Calculated properties

Crystal  System  Method  Vacuum work function [eV]
Ga2 La1 Pt1  (001)-cut slab, about 9 Å thick (on the ordered crystal's own axes), with In for the outermost Ga  DFT-r2SCAN  4.19